β-trisilicon tetranitride (space group P63/m), Ge-vacancy pair (Ge_Si–Vac_N), N site (3 × Si, 1.73–1.74 Å), q = +1; r²SCAN (remark: the vacancy's electrons may be shared out unevenly); Bader charge of N (one atom 3.3 Å from the defect's centre) -2.34 e; Bader charge of N (mean over 2 atoms 3.5 Å from the defect's centre) -2.32 e; Bader charge of Si (one atom 3.6 Å from the defect's centre) 3.11 e; Bader charge of Si (one atom 5.0 Å from the defect's centre) 3.09 e; Bader charge of N (one atom 5.0 Å from the defect's centre) -2.36 e